[HSE] LiCrSe2 (11-20) (R-3m), 7.3 Å film: ionization potential = 5.44 eV
[HSE] MgIn2HfO6 (R3): calculated widest gap near the Fermi level = 4.181 eV, calculated gap between filled and empty levels = 4.181 eV